crystal, symmetry, case, theory, remark, a_iso(¹¹B) [MHz], dipolar hyperfine coupling T of ¹¹B (A∥ = a_iso + 2T) [MHz], C_Q(¹¹B) [MHz], ∫(ρ↑ − ρ↓) dV over the atom's Voronoi cell [electrons]
BN, F-43m, "Fe on B's site, charge -1, spin 2, about D2d symmetry, nucleus: B with 4 N at 1.50 to 1.59 Å, 2.6 Å from the atom with the most spin, mean of 8 alike", PBEsol on HSE06 geometries, not a gapped ground state in this method, 1.49, 1.19, -0.55, 0.017